First-principles data

crystal & symmetry & system & method & mean outward shift of the defect site's first shell of neighbours [Å] & largest shift of a host atom [Å] \\
\hline
triclinic CuO6V2 & #2 & neutral Vac_{O} (site 3 of 3), periodic cell with 36 atoms & PBEsol & 0.166 & 0.560 \\
rhombohedral CdPbTe2 & #166 & neutral Te_{Cd}, periodic cell with 28 atoms & LDA & 0.077 & 0.080 \\
trigonal Ge2InTe5Y & #156 & neutral V_{Te} (next to 3 Ge and 3 Y), periodic cell with 36 atoms & rev-vdW-DF2 & 0.027 & 0.175 \\
CuAu-ordered AgInSe2 & #115 & neutral Ag_{In}, periodic cell with 32 atoms & PBEsol & -0.044 & 0.069 \\
MoRu & P-6m2 & neutral Mo-on-Ru antisite, under +1.2% of biaxial strain in the (0001) plane, 36-atom cell & PBEsol & 0.019 & 0.022 \\
cubic Cd4Se3Te & #215 & neutral Te_{Cd}, periodic cell with 32 atoms & PBEsol & 0.135 & 0.246 \\
trigonal MoSSe3W & #156 & neutral V_{Mo}, periodic cell with 24 atoms & PBE+D3(BJ) & -0.030 & 0.114 \\
YGaAl4N6 & Cm & neutral N vacancy (site 1 of 6), 36-atom cell & PBEsol & -0.110 & 0.166 \\
PbSi4C5 & R3m & neutral Si vacancy (site 2 of 4), 30-atom cell & PBE & 0.322 & 0.372 \\
chalcopyrite CuGaS2 & I-42d & neutral Cu vacancy, 32-atom cell & r2SCAN & -0.067 & 0.075 \\
monoclinic CaNi2O4 & #15 & neutral V_{Ca}, periodic cell with 28 atoms & PBEsol & 0.261 & 1.169 \\
orthorhombic HfN4Nb2Ti & #25 & neutral V_{Ti}, periodic cell with 32 atoms & PBEsol & 0.087 & 0.103 \\
monoclinic Al5Ni2 & #12 & neutral V_{Al} (next to 8 Al and 5 Ni), periodic cell with 28 atoms & PBEsol & -0.048 & 0.519 \\
trigonal Ce2LaO3 & #164 & neutral V_{Ce}, periodic cell with 24 atoms & PBEsol & 0.102 & 0.126 \\
orthorhombic LaNaO6Zr2 & #44 & neutral V_{La}, periodic cell with 40 atoms & r2SCAN & 0.452 & 0.492 \\
triclinic CGe5Si4Sn2 & #1 & neutral V_{Ge} (site 2 of 5), periodic cell with 24 atoms & r2SCAN & -0.457 & 1.753 \\
orthorhombic HfO8Ti3 & #21 & neutral V_{O} (site 2 of 3), periodic cell with 36 atoms & r2SCAN & 0.035 & 0.101 \\
monoclinic AlGaO3 & - & neutral V_{O} (next to 2 Al and 1 Ga), periodic cell with 30 atoms & PBE & -0.115 & 0.151 \\
NbV3O8 & Cmmm & neutral O vacancy (site 2 of 3), 24-atom cell & r2SCAN & 0.247 & 0.310 \\
monoclinic LaNb2O8Y & #5 & neutral V_{Nb} (site 1 of 2), periodic cell with 24 atoms & PBEsol & -0.511 & 1.854 \\
tetragonal Ag6InSn & #123 & neutral V_{Sn}, periodic cell with 32 atoms & PBEsol & -0.052 & 0.107 \\
CuAl6 & C2/m & neutral Cu-on-Al antisite (site 3 of 3), 35-atom cell & PBEsol & -0.043 & 0.154 \\
orthorhombic O4TiV & #65 & neutral vanadium-on-Ti antisite defect, periodic cell with 24 atoms & PBEsol & -0.035 & 0.047 \\
MnBi2Te4 & R-3m & neutral Mn vacancy, 28-atom cell & PBE+D3(BJ) & 0.001 & 0.257 \\